DFT results

Calculations on hexagonal ZrN in P6_3/mmc (-0.5% uniaxial strain along [0001]) with rev-vdW-DF2 (remark: doubtful) yield an average Fermi velocity of 4.681 10⁵ m/s.